First-principles data

IrPt2Al3 [Fmmm], Zn substituting for Al (next to 4 Al, 2 Ir and 6 Pt), 1 in 12; rev-vdW-DF2; DOS near E_F (about ±0.4 eV) 0.229 states/eV per atom
Al3Co4Fe [P4/mmm], (110) slab, film thickness 6.0 Å; DFT (r2SCAN); magnetic moment per atom 0.88 Bohr magnetons per atom
AgBaPdZn [R3m]; r²SCAN-L; DOS near E_F (about ±0.2 eV) 0.396 states/eV per atom; average Fermi velocity 5.718 10⁵ m/s
F6Na2Sn [P-31m], O_F center, 1/36 substitution; r²SCAN+D3(BJ)-ATM; M_tot per cell 1 μB; maximum spin magnetic moment on a single atom 0.872 μB
CdHg4Te5 [I-4m2], (100) slab, film thickness 6.9 Å; DFT (r2SCAN); IP 5.11 eV
Na2TiO3, (001) film, about 8 Å thick, with Li for the outermost Na; HSEsol; electron affinity χ 2.13 eV
Bi2CdRa2 [Ibam], neutral Cd_i center, 30-atom cell, μ_i = μ_i(pure element); DFT (r2SCAN); defect formation enthalpy ΔH_f 1.02 eV
delafossite CuInO2, Bi_Cu center, 1/7 substitution; WC (remark: doubtful: it includes the strain energy of another functional's geometry); substitutional energy 0.70 eV
HfPd2In [P4/mmm], (110) surface, 4.7 Å film; DFT (r2SCAN); work function 4.21 eV
Hf2Al2Si2C5 [R3m], neutral Al-on-Hf antisite (6-fold site), 44-atom cell; OFR2; DOS near E_F (about ±0.4 eV) 0.136 states/eV per atom
Ba5Nb4O15 [P-3m1], Co_Nb center (3-fold site), 1/4 substitution; hybrid DFT (HSE06) (remark: doubtful); calculated largest spacing between adjacent energy levels near the Fermi level 1.032 eV [experiment: undoped Ba5Nb4O15 (layered perovskite, P-3m1): band gap 3.85 eV]
Y4RuPt3 [P4/mmm], (110) surface, 4.8 Å film; r²SCAN+SOC; work function 2.97 eV